Mo_Cr in CrRu3 (P-6m2, no. 187) (1 of 9 replaced) was studied in HSE06 hybrid DFT (remark: doubtful: the cells may differ in a second way, such as a distortion that only some of them made, so their differences needn't come from the stated change), where its substitution energy equals -1.6 eV.